Computed values

| formula | case | functional | remark | result |
|---|---|---|---|---|
| a-In-Zn-O (cation ratio In:Zn = 1:1) | O atom (bonded to 3 In and 1 Zn at 1.99 to 2.20 Å), defect-free quenched configuration #5 | HSE06 on r2SCAN geometries | such values missed their lab check; a learned potential made the glass; the sign means little, as η is near 1 | ¹⁷O NMR quadrupolar coupling parameter C_Q 1.63 MHz |
| clean InP(110) | reaction Bi(CH3)3(g) → Bi(CH3)2* + CH3* (dissociative adsorption; Bi(CH3)2 goes to the P atom and CH3 to the In atom) at two bonded surface atoms (bare In and bare P), 1.47 nm² cell | HSE06-D3(BJ)//r2SCAN+rVV10 | not checked against measurements | E_ads before reaction (negative = bound) -1.15 eV; ΔE_rxn (separated reactants → product) -1.77 eV |
| bare Si(100), with buckled dimers (p(2×2)) | Mo atom (bonded to 2 O and 2 Cl) of intact adsorbed MoO2Cl2, coverage 0.85 per nm² | r2SCAN on r2SCAN+rVV10 geometries | at best metastable, as a reacted form is lower | Q_Bader of Mo (ground state) 1.96 e; ground-state local spin moment of Mo 1.60 μ_B |
| CaTiO3 perovskite with 2 Bi on Ca sites and 1 calcium vacancy per 8 f.u. | most stable of the arrangements considered, mechanically free, symmetry Pm | r2SCAN+rVV10 | not checked against measurements | relative contribution of O orbitals to the VB edge 0.81; relative contribution of Bi orbitals to the VB edge 0.16; Ti weight at the conduction band minimum (CBM) 0.95 |
| C-doped AlAs (F-43m, 6.25% of As sites substituted, 1.4×10²¹ cm⁻³) | neutral dopants in a periodic supercell, undoped r2SCAN lattice parameters, without SOC | r2SCAN | not checked against measurements | VBM position above EF 0.201 eV; conduction band edge energy measured from the Fermi level 1.912 eV |
| amorphous InGaZnO4 with 6.9 OH per nm² | Cl atom (in Cl3HOTa; bonded to Ta; accepting an H bond from O; one of 2 alike) of the adsorbed product of the step O-TaCl4* + H2O → O-TaCl3(OH)* + HCl (earlier: TaCl5 binds at O-H and loses Cl as HCl), coverage 0.86 per nm² | HSE06 ΔSCF on r2SCAN+rVV10 geometries | not checked against measurements; one small patch, and a learned potential made the glass; the surface is metastable, as it has a lower form; the product may have lower forms | Cl 2p3/2 chemical shift referenced to gas-phase TaCl5, mean of 5 Cl bonded to Ta -2.37 eV |
| a shorted capacitor of wurtzite Ga0.67Sc0.33N (0001) between N-ended VN(111) electrodes | 8 cation planes thick, ordered alloy with zigzag chains of the rarer cation, rock-salt VN strained to fit the film, abrupt single-domain model, at the interface that the polarization points away from | r2SCAN+rVV10 | not checked against measurements; an electrode reconstructed | interfacial separation (outermost film cations to first electrode plane) 2.54 Å; buckling of the first electrode layer 0.30 Å; total Bader charge in the interface-side half of the electrode slab 0.26 e/nm²; mean Bader charge q_Bader of the film's outermost N -1.39 e; largest outward offset of the film's N from its terminal cation layer 0.93 Å |
| amorphous Ga-Zn oxide (Ga:Zn = 1:2) | Zn atom (neighbours O at 1.92, 1.96 and 2.31 Å; H at 1.62 Å; nearest metal Zn at 2.92 Å; 1.62 Å from the defect) at an O vacancy holding one H (charge -1; as H on metal; the missing O was bonded to 4 Zn; nearest metals Zn at 1.8 Å, Zn at 1.8 Å, Zn at 2.0 Å, Zn at 2.2 Å and Ga at 3.1 Å) | r2SCAN | such values missed their lab check; a learned potential made the glass; it may ionize in a larger cell; metals trap two of the electrons, and in HSE06 such forms are almost never as stable as charge +1 | zinc-67 quadrupolar coupling C_Q 36.1 MHz; EFG tensor asymmetry 0.63 |
| niobium-doped 2H-MoTe2 (P63/mmc) at a doping level of 5.4×10²⁰ atoms/cm³ (4.17% Mo-site substitution) | ordered uncharged dopants in a bulk layered crystal, r2SCAN+rVV10-optimized lattice of the undoped material, spin-orbit effects ignored | TASK on r2SCAN+rVV10 geometries | the same calculation in HSE06 missed its lab check; the sampled k-points may miss some valleys | blue shift of the absorption edge of the undoped host at the same hole concentration in jellium 0.103 eV; hole optical mass in the jellium-doped pure host at equal carrier density 1.13 m0; unscreened Drude plasma frequency of the pure host with equivalent jellium-compensated hole doping 0.812 eV |
| non-crystalline SiC hydrogenated to 42 at.% H (cell formula Si40C44H60) | reaction Si-H + HBr → Si-Br + H2 of one molecule with one Si-H bond, mean value for 3 representative bonds | r2SCAN on r2SCAN+rVV10 geometries | barely checked against measurements; the glass is a bond-switching model; probably about 0.2 eV too low, to judge by coupled cluster on molecules; a higher saddle may lie on the way; at some sites it includes a lasting rearrangement of the glass | transition state energy ETS (referenced to the free gas and pristine glass) 2.03 eV |
| ruthenium(0001) carrying a quarter monolayer of oxygen in hcp hollows, (2×2) | band of the rock of CH3 bonded to Al (mixed with the rock of CH3 bonded to Al and Ru; Al-C stretch of CH3 bonded to Al; the higher in wavenumber of 2 such; one mode per cell) at the reacting site after the step AlMe3 → AlMe2* + Me*, cell area 1.0 nm² | rev-vdW-DF2 | not checked against measurements; the product may have lower forms | IR intensity per cell with the field normal to the surface 42 km/mol |
| Al substituting for Hf at the (101) twin boundary in monoclinic HfO2 | substituting for Hf 3.4 Å from the boundary plane, charge state -1, 1 solute per 0.82 nm² | r2SCAN | not checked against measurements; no finite-size charge correction | segregation energy from substitutional solution in the HfO2 bulk (negative when the solute is bound) -0.35 eV |
| reaction C2H2* → 2 CH* on Al-terminated D023-ZrAl3(110) | - | harmonic transition-state theory on RPBE//rev-vdW-DF2 | - | log10 kf(200 °C) in s⁻¹ 1.9; log10 kf(300 °C) in s⁻¹ 3.9; log10 kf(400 °C) in s⁻¹ 5.4; log10 of the reverse rate constant in s⁻¹ at 300 °C, per site at unit coverages 3.9; reactive sticking coefficient at 300 °C (log10) 0.0 |
| Si–C bond breaking by F⁻ in aqueous solution for SiF3–CH2NH2, a cluster model of an unexposed or plasma-treated low-k dielectric film | associative attack at 1 molar etchant, with 3 more water molecules included explicitly | ωB97M-V/SMD//B3LYP-D4 | this method missed its lab check | gas-phase electronic energy component of the Gibbs free energy of activation at 25 °C 87.9 kJ mol⁻¹; implicit-solvent correction to the activation free energy at 25 °C 32.5 kJ mol⁻¹; ZPE correction to the activation free energy at 25 °C -9.7 kJ mol⁻¹; finite-temperature enthalpy correction to the Gibbs free energy barrier (without ZPVE) at 25 °C -1.1 kJ mol⁻¹; entropic component of the activation free energy (−TΔS, 25 °C) 2.9 kJ mol⁻¹ |
| zircon (ZrSiO4) | Pd dopant on a Si site | r2SCAN with HSE06 band edges | such peaks were too low in GaN | Eem (radiative h⁺ capture, initial charge -2) 2.71 eV |
| beta-silicon nitride | antisite Si on the N sublattice paired with a Hf dopant on a Si site, charge -2, spin 1/2, on the N site with 3 Si at a mean 1.74 Å, about C1 symmetry, nucleus: Si with 3 N at 1.78 to 1.83 Å and 1 Si at 2.39 Å, 2.39 Å from the atom with the most spin | HSE06 | the isotropic part lacks core polarization | ²⁹Si Fermi contact term 15.4 MHz; b(²⁹Si) (A∥ = a + 2b) -14.5 MHz |